{"formula": "zinc-blende GaSb", "xc": "r²SCAN+rVV10", "total magnetic moment per atom [μ_B/atom]": 0.00}
{"formula": "Pm15SbSe8O48", "sg": "No. 1", "xc": "r2SCAN", "remark": "4f moments left out", "total magnetic moment per atom [μ_B/atom]": 0.00}
{"formula": "InTl3S2", "sg": "No. 157", "xc": "r²SCAN+rVV10", "total magnetic moment per atom [μ_B/atom]": 0.00}
{"formula": "Al7MnCu8O16", "sg": "No. 12", "xc": "B3LYP", "remark": "the magnetic order is undecided", "total magnetic moment per atom [μ_B/atom]": 0.12}
{"formula": "In2O5P", "sg": "No. 2", "xc": "r2SCAN", "total magnetic moment per atom [μ_B/atom]": 0.00}
{"formula": "AgKTe", "sg": "No. 62", "xc": "r²SCAN+rVV10", "total magnetic moment per atom [μ_B/atom]": 0.00}
{"formula": "Lu2H3As3O9", "sg": "No. 62", "xc": "r2SCAN", "total magnetic moment per atom [μ_B/atom]": 0.00}
{"formula": "Y4N3", "sg": "No. 166", "xc": "r2SCAN", "total magnetic moment per atom [μ_B/atom]": 0.00}
{"formula": "Sc2SbI2", "sg": "No. 166", "xc": "r²SCAN+rVV10", "total magnetic moment per atom [μ_B/atom]": 0.00}
{"formula": "perovskite NiErO3", "sg": "No. 62", "xc": "r2SCAN", "remark": "4f moments left out", "total magnetic moment per atom [μ_B/atom]": 0.20}
{"formula": "CuGeSiP3", "sg": "No. 8", "xc": "r²SCAN+rVV10", "total magnetic moment per atom [μ_B/atom]": 0.00}
{"formula": "IrFe5Si2", "sg": "No. 115", "xc": "r2SCAN", "total magnetic moment per atom [μ_B/atom]": 1.46}